a pair of neutral Ga and Te atoms in vacuum (vs. E_cm, classical scattering on the repulsive part of V(r), lowest state found) was studied in scalar-relativistic r2SCAN (remark: not checked against measurements), where its momentum-transport cross section for collisions at 100 eV equals 4.54 Å², its momentum-transport cross section for collisions at 300 eV equals 2.91 Å², its momentum-transport cross section for collisions at 1000 eV equals 1.64 Å² and its momentum-transport cross section for collisions at 3000 eV equals 0.858 Å².
the intermediate in the aqueous cleavage of the Si-O bond of Si(OH)3-OAs(OH)2 (a cluster model of arsenic-doped oxide) by acid hydrolysis with H3O⁺ (3 further explicit waters, etchant at 1 mol/L, associative path; at this point: adduct) was studied in ωB97M-V/SMD//B3LYP-D4, where its WBI(Si–O_leaving) equals 0.50, its intrinsic atomic orbital partial charge on the central silicon atom equals 1.88 e and its partial charge on the leaving oxygen from intrinsic atomic orbital analysis equals -0.79 e.
An ordered monolayer of the phosphonic acid C12H27O3P (R-PO(OH)2 → RPO3H* + ½ H2, R = dodecyl) on unfunctionalized TiN(100) was studied in rev-vdW-DF2 (remark: this kind of calculation missed its lab check), where its grafting density σ with minimum energy per molecule (σ = 3.2, 3.74 or 4.48) equals 4.48 molecules/nm².
An In atom (bonded to 6 O at 2.11 to 2.53 Å) in amorphous In-Ga mixed oxide with a molar In-to-Ga ratio of 3:1 (quenched sample no. 4, free of defects) was studied in r2SCAN with semicore states (remark: such values missed their lab check, which had only other elements; a learned potential made the glass), where its ¹¹⁵In quadrupolar coupling constant C_Q equals 268 MHz.
the gas-phase dissociative electron attachment e⁻ + nacnac → CH3NCCHC(CH3)NCH3 + CH3⁻ (parent molecule: the neutral radical of the N,N'-dimethyl-2,4-pentanediiminato ligand) was studied in PBE0-D3(BJ)//ωB97X-D3(BJ) (remark: not checked against measurements), where its thermochemical threshold at 0 K equals 1.86 eV.
Within r2SCAN, InP (space group F-43m) (in tension along [211], other stresses relaxed) is found to have a length of the most stretched In–P bond at 0% tensile strain of 2.558 angstrom, a length of the most stretched In–P bond at 1% tensile strain of 2.566 angstrom, a length of the most stretched In–P bond at 2.5% tensile strain of 2.581 angstrom, a length of the most stretched In–P bond at 5% tensile strain of 2.609 angstrom, a length of the most stretched In–P bond at 7.5% tensile strain of 2.642 angstrom and a length of the most stretched In–P bond at 10% tensile strain of 2.681 angstrom.
Zr(OiPr)4 adsorbed on α-cristobalite SiO2(101) with 4.9 single silanols per nm² (not dissociated, surface concentration 0.61E14 cm-2) was studied in rev-vdW-DF2//r2SCAN+rVV10 (remark: the same calculation in r2SCAN+rVV10 missed its lab check; counts from the monomer, though the vapour can be largely dimers; at best metastable, as a reacted form is lower in r2SCAN+rVV10), where its binding energy to the surface (negative if bound) equals -1.41 eV.
One Ar atom in amorphous organosilicate dielectric (SiCOH) with a CH2 bridge fraction of 0.25 (model composition Si32C16O48H32) (at the limiting constriction of one cell, ringed by 11 Si, 3 C and 8 O atoms, centre 0.89 Å from the nearest atom of the unperturbed matrix, nearest contact Ar–H at 2.37 Å, in the transition state) was studied in r2SCAN+rVV10 (remark: the glass is a bond-switching model), where its highest harmonic frequency of the guest (host atoms fixed) equals 220 cm-1 and its 2nd highest harmonic normal-mode frequency of the gas species with the glass network fixed equals 170 cm-1.
Within LAK ΔSCF on r2SCAN geometries, an In atom (with a share of the trapped electrons; neighbours O at 2.06, 2.15 and 2.23 Å; nearest metal Ga at 2.57 Å; 3.79 Å from the defect) at interstitial H (charge -1; as a hydroxyl; nearest metals Zn at 2.6 Å, Zn at 2.7 Å, Zn at 2.8 Å, In at 2.9 Å and In at 3.3 Å) in amorphous InGaZnO4 (cooled at 270 K/ps) (remark: not checked against measurements; a learned potential made the glass; metals trap two of the electrons, and in HSE06 such forms are almost never as stable as charge +1; includes a lasting rearrangement of the glass; without the cell's charged background, about 0.2 eV higher per unit of positive charge) is found to have a ΔE_B(In 3d) with respect to the pristine-film In average of -0.20 eV.
The reaction HfCp(OMe)3 → Hf(OMe)3* + C5H5* (HfCp(OMe)3 = (cyclopentadienyl)trimethoxohafnium) on clean Cu(111) surface (simulation cell cross-section 0.88 nm²) was studied in r2SCAN+rVV10 (remark: not checked against measurements), where its reaction energy to the adsorbed products, relative to the separated reactants equals -1.65 eV.
the gas-phase reaction SiCpCl3 → SiCpCl2 + Cl was studied in CCSD(T)//PBE0-D3(BJ), where its bond dissociation enthalpy at 298 K equals 461.0 kJ mol⁻¹.
Within RPBE ΔSCF on r2SCAN+rVV10 geometries, a surface Co atom (bonded to 9 Co, and to N and F of the adsorbate; 0.3 Å above the adsorbate-free surface's top heavy atom) beside reacted NF3 (split into N (on Co) and 3 × F (on Co)) on clean Co(0001) surface (areal coverage of 1.19 per square nanometer) (remark: its lab check passed, but had no case like this; its calibration, in a metal, may not carry over; other products may be lower; about the mean of a spin-split line) is found to have an E_B(Co 2p3/2) (E_F = 0, calibrated to one experimental line) of 778.11 eV.
the aqueous cleavage of the Si-N bond of Si(NH2)3-NHSiF3 (a cluster model of silicon nitride) by HF (3 further explicit waters, etchant at 1 mol/L, associative path) was studied in ωB97M-V/SMD//B3LYP-D4 (remark: this method missed its lab check; probably overstates the barrier, as another protonated group would leave first; ωB97M-V's Si-N barriers are far below those from measured etch rates), where its Δ‡G at 25 °C (greatest increase from the reactants or any preceding local minimum) equals 86.9 kJ mol⁻¹, its per-bond log10 TST rate (rate in s⁻¹) for 1 M etchant at T = 25 °C equals -2.4 and its log10 k_Eyring (second order, per bond, k in L mol⁻¹ s⁻¹, dilute limit, 25 °C) equals 7.2.
a pair of neutral He and As atoms in vacuum (lowest-energy spin-unrestricted solution found) was studied in scalar-relativistic r2SCAN, where its ⟨S^2⟩ at 2.2 Å separation equals 3.75, its ⟨S^2⟩ at 2.4 Å separation equals 3.75, its ⟨S^2⟩ at 2.6 Å separation equals 3.75, its ⟨S^2⟩ at 2.8 Å separation equals 3.75 and its ⟨S^2⟩ at 3 Å separation equals 3.75.
the reaction CHC(CH)N* → CHCCH* + N* on Si-terminated CoSi2(111) was studied in rev-vdW-DF2 (remark: not checked against measurements; the surface itself rearranges), where its reaction energy at infinite separation of the adsorbed species equals 1.11 eV.
Within RPBE on rescaled r2SCAN geometries, H trapped at a vacancy of C in TaC (space group Fm-3m, No. 225) (H adjacent to 6 Ta) (remark: not checked against measurements) is found to have an interstitial H–vacancy binding energy without zero-point correction (positive = attractive) of 1.98 eV and a H–vacancy binding energy (relative to interstitial H, positive for attraction, with r2SCAN ZPE correction) of 2.16 eV.
the gas-phase dissociative ionization e⁻ + CF3CO → CF3 + CO⁺ + 2 e⁻ (parent molecule: trifluoroacetyl radical) was studied in B2GP-PLYP-D3(BJ)//ωB97X-D3(BJ) (remark: not checked against measurements), where its thermochemical threshold at 0 K equals 14.26 eV.
Within ωB97M-V//r2SCAN+rVV10, the reaction [C11H19O2]* + HfCp(NMe2)3 → NMe2* + [C11H19O2]Hf(C5H5)(NMe2)2 (HfCp(NMe2)3 = (cyclopentadienyl)tris(dimethylamido)hafnium) at a full inhibitor layer of 2,2,6,6-tetramethyl-3,5-heptanedione (enol) (bound by Hthd + NH2* → C11H19O2* + NH3; 1.7 per nm²) on amorphous Si3N4 with 4.3 NH2 and 4.3 NH per nm² (1.16 nm² cell) (remark: not checked against measurements; from a constrained structure, not a true saddle; its edge-sharing tetrahedra may be unusually reactive; one patch of a glass that a learned potential made; the slab has a lower form) is found to have an E_TS − E(separated reactants) of 6.63 eV and a transition-state energy relative to the adsorbed state of 7.49 eV.
TiO2 (anatase, 8 f.u.) with Ti partially replaced by 2 Y and 1 Mo (most stable of the configurations tested, unstressed P1 structure, axes as in ideal anatase with a ≤ b, single-domain constant-strain values at 0 K) was studied in PBEsol (remark: the same calculation in r2SCAN+rVV10 missed its lab check; the anatase cell is partly reconstructed; the cell is polar, so this may be a frozen ferroelectric's response), where its static relative permittivity ε_r (lowest principal value) equals 17.1, its intermediate principal static dielectric constant equals 32.7 and its highest principal value of the static permittivity tensor equals 54.5.
Within rev-vdW-DF2, the CH3NH/Mo(110) adsorption system (remark: this method missed its lab check) is found to have a reaction energy to form it from the gases CH4, NH3 and H2 of -0.35 eV.
C2H2* on Al-terminated Al3Ta(110) was studied in r2SCAN+rVV10//rev-vdW-DF2 (remark: the same calculation in rev-vdW-DF2 missed its lab check), where its ΔE_ads (negative for stable adsorption) equals -1.87 eV and its E_f (vs. CH4(g), H2(g)) equals 3.04 eV.
Within PBE0-D3(BJ)//ωB97X-D3(BJ), the gas-phase dissociative electron attachment e⁻ + SbH2(SiMe3) → SbH(SiMe3)⁻ + H (remark: not checked against measurements) is found to have a thermochemical threshold at 0 K of 1.21 eV.
Within r2SCAN+rVV10, initially adsorbate-free monoclinic HfO2(-111) after uptake of 6.9 HBr per nm² (1.31 nm^2 surface supercell) (remark: a rebuilt layer, which a real surface needn't reach) is found to have an average Bader charge on added Br atoms coordinated to 2 Hf of -0.62 e and a ⟨d(Br–Hf)⟩ for added Br bonded to 2 Hf of 2.743 angstrom.
Within RPBE at r2SCAN's lattice, a C–vacancy defect pair (C_Al–Vac_O) in corundum (Al2O3) (q = +1, point group C1) is found to have a ⟨d(C–O)⟩ over 2 O neighbors of the defect C of 1.345 angstrom.
the NHNH/Rh(111) adsorption system was studied in optB88-vdW//rev-vdW-DF2 (remark: the same calculation in rev-vdW-DF2 missed its lab check), where its ΔE_ads (negative for stable adsorption) equals -1.94 eV and its E_f (vs. NH3(g), H2(g)) equals 1.24 eV.
The reaction [C6H15O3Si]* + Ru(PhEt)(Et-chd) → [C6H15O3Si]Ru(PhEt)* + Et-chd (Ru(PhEt)(Et-chd) = (1-ethyl-1,4-cyclohexadiene)(ethylbenzene)ruthenium) at a full inhibitor layer of trimethoxy(propyl)silane (bound by Si(nPr)(OMe)3 → SiC6H15O3* + ½ H2; 1.9 per nm²), less one molecule per cell, on clean Ru(0001) surface (simulation cell cross-section 1.57 nm²) was studied in rev-vdW-DF2//r2SCAN+rVV10 (remark: not checked against measurements; from a constrained structure, not a true saddle; the constraint may raise the top), where its E_TS − E(separated reactants) equals 2.29 eV and its transition-state energy relative to the adsorbed state equals 3.73 eV.
The reaction Ge-O + H2O → Ge-OH + H-O of one molecule with one Ge-O bond in GeO2 glass (3-bond average, typical sites) was studied in r2SCAN on r2SCAN+rVV10 geometries (remark: barely checked against measurements; a learned potential made the glass; probably about 0.2 eV too low, to judge by coupled cluster on molecules; at some sites the attacked bond doesn't fully break), where its relative TS energy ΔE_TS (w.r.t. the gas-phase reactant and guest-free glass) equals 0.92 eV.
gaseous B(SMe)3 (name: tris(methanethiolato)borane) was studied in ωB97M-V//ωB97X-D3(BJ), where its energy of the relaxed cation relative to the cation at the neutral geometry equals -0.07 eV.
Within r2SCAN+rVV10, rock salt AlN with B on 6.25% of the cation sites (stress-free, one quasi-random Al45B3N48 cell) (remark: this method missed its lab check) is found to have an E − E_wz of 357.6 meV per formula unit.
The recoil ejection of OH from the surface of 4H-SiC(0001), with one OH on each top Si atom (kick along the outward normal to the group OH as a whole, which has 1 O-Si bond to the surface and whose O lies 0.41 Å below the highest atom, 0.98 nm² cell at 0 K, one trajectory after a recoil of 6.957 eV) was studied in r2SCAN molecular dynamics, where its rise in potential energy 6.34 fs into the simulation equals 1.71 eV, its rise in potential energy 13.87 fs into the simulation equals 3.40 eV, its rise in potential energy 22.73 fs into the simulation equals 4.63 eV, its rise in potential energy 33.23 fs into the simulation equals 5.36 eV, its rise in potential energy 46.73 fs into the simulation equals 5.53 eV and its rise in potential energy 61.73 fs into the simulation equals 5.69 eV.
Within RPBE//r2SCAN+rVV10, the etch step *AlCl + *Cl → AlCl2(g) (the Al is an adatom, and takes Cl from the terrace) on Al(111) whose terrace holds 0.9 Cl atoms per nm² (1.10 nm^2 surface supercell) (remark: not checked against measurements; the saddle may be that of another motion) is found to have an activation energy E_a of 0.06 eV and a barrier for the reverse step, starting from the adsorbed products of 0.33 eV.
Within scalar-relativistic LDA, an isolated pair of neutral Nb and Au atoms (lowest electronic state found, head-on collision, by centre-of-mass energy) (remark: not checked against measurements) is found to have a distance of closest approach r_0 at E = 1000 eV of 0.728 angstrom and a distance of closest approach r_0 at E = 3000 eV of 0.532 angstrom.